DFT results

| formula | case | theory | remark | shortest interatomic distance from La [angstrom] |
|---|---|---|---|---|
| an extra La atom in amorphous SiOₓ with x = 1.5 | charge 0, mean over cells' lowest sites | r²SCAN | this method missed its lab check; the glass is a bond-switching model | 2.12 |